Computed values

free-standing wz-GaN(0001) (bulk space group P6_3mc, thickness of 7 cation layers), 2×2 lateral cell, 3 adsorbed OH⁻ on the positive polar face and 3 H⁺ on the negative one, 1 In on Ga sites per 35 Å² in the first cation layer of the positive face / one-shot HSE06 on r²SCAN+rVV10 orbitals and geometries (remark: not checked against measurements) / solution energy (taking up wurtzite InN and giving off wurtzite GaN) -0.807 eV per In